We ran evGW@r²SCAN on MgZnCo4S8 (space group F-43m) (-3% biaxial strain in the (111) plane) and found that its calculated electronic band gap is 1.56 eV.